Computed values

Within DD-PBE0, the H2O/2OH defect from one additional water molecule in reduced-density a-InGaZnO4 (4.75 g/cm³) (at a site beside a void where it rests at charge 0 as two hydroxyls, with O bonded to In at 2.08 Å, In at 2.10 Å, and O bonded to In at 2.03 Å) (remark: a learned potential made the glass; not checked against measurements, and a related check on crystals missed; one site in one model) is found to have an energy as two hydroxyls less that as the whole molecule of -0.55 eV.